Calculated properties

Compound	System	Method	Remark	Result
a free-standing (111) film of 5 cation layers cut from polar orthorhombic (Pca21) Hf0.5Zr0.5O2	polar axis c, Hf and Zr in alternate planes, 1×2 cell, with 3 × (F⁻ added on the positive face and O replaced by F on the negative face) per 91 Å² cell	one-shot HSE06 on r2SCAN+rVV10 orbitals and geometries	not checked against measurements; includes the effect of the field from its faces' net charge	excess energy normalised to surface area, averaged over both sides, taking the crystal and free HF and H2O at 0 K as zero 0.628 J m-2; formation energy relative to bulk monoclinic P21/c and gas-phase HF and H2O at 0 K 243.9 meV per cation; E(modified film + released H2O) − E(bare film + consumed HF), per pair of charges added to the faces -2.522 eV
slab model of the tetragonal HfO2 (110) surface (P42/nmc, free-standing, 4 cation layers)	Miller indices refer to a 3.6 × 3.6 × 5.2 Å cell, 2 O per 26 Å² cell on each surface replaced by 2 F each	HSE06 on r2SCAN+rVV10 geometries	not checked against measurements; the film left that phase as it relaxed, and what it became depends on the search	excess energy normalised to surface area, averaged over both sides, taking the crystal and free HF and H2O at 0 K as zero -1.670 J m-2; formation energy relative to bulk monoclinic P21/c and gas-phase HF and H2O at 0 K -523.0 meV per cation; unsigned vacuum potential jump ΔV_vac between opposite faces 0.00 eV
freestanding ZrO2 membrane with (011) faces and 7 cation layers, derived from the polar oIII polymorph (Pca2_1)	polar c axis, bare surfaces	r2SCAN on r2SCAN+rVV10 geometries	not checked against measurements; includes the effect of the field from its faces' net charge; it may have no barrier to the lower form; only metastable	surface excess energy per unit area relative to the parent crystal, averaged over both sides 1.709 J m-2; energy with respect to the bulk monoclinic (P21/c) phase 626.6 meV per cation